{"compound": "Fe2RhO6", "space_group": "P42/mnm", "method": "r²SCAN", "mean Fe spin magnetic moment including the spin polarization it induces [μ_B]": 3.49}
{"compound": "Hf2Co2Ir", "space_group": "P4/mbm", "method": "r²SCAN", "mean Co spin magnetic moment including the spin polarization it induces [μ_B]": 0.64}
{"compound": "AgPt2F11", "space_group": "I4/mcm", "method": "r²SCAN", "mean Pt spin magnetic moment including the spin polarization it induces [μ_B]": 1}
{"compound": "Tl3OsBr7", "space_group": "P1", "method": "r2SCAN+rVV10", "mean Os spin magnetic moment including the spin polarization it induces [μ_B]": 2}